Mg₃Pt (space group P6₃cm, hexagonal), r2SCAN structure
functional: r²SCAN + Boltzmann transport with a constant mean free path
remark: this method missed its lab check; may not be converged; the bands' parts of the mean Hall coefficient nearly cancel, so unequal scattering could change even its sign
ordinary low-field Hall coefficient R_H for B ∥ a at 295 K (negative for electrons): 0.497 ×10⁻¹⁰ m³/C
295 K low-field ordinary Hall coefficient (B along c, electrons negative, holes positive): 0.026 ×10⁻¹⁰ m³/C
orientationally averaged weak-field ordinary Hall coefficient at 295 K: 0.340 ×10⁻¹⁰ m³/C